crystal; symmetry; case; theory; result
TaFe2Al; P4/mmm; -; PET-OMat-S (machine-learned potential); formation energy from the elements -0.4 eV per atom
MgMnSe2; P-4m2; (001) plane strained biaxially by +1%; DFT (LDA); total magnetic moment per atom 1.2 μ_B/atom